Formula	Symmetry	System	Theory	Ionization energy [eV]	experiment
AlGaN2	P3m1	(11-20) surface, 4.7 Å film	PBEsol	5.51	-
(0001) GaP surface	R3̄m, rhombohedral	slab thickness = 6.4 Å	HSE06	5.25	GaP (F-43m): ionisation energy 5.86 eV
CaAlAsO	P63mc	(11-20) surface, 3.9 Å film	LDA	4.92	-
(001) BiAlO₃ surface	Pcca, orthorhombic	slab thickness = 14.7 Å	HISS+SOC	6.73	-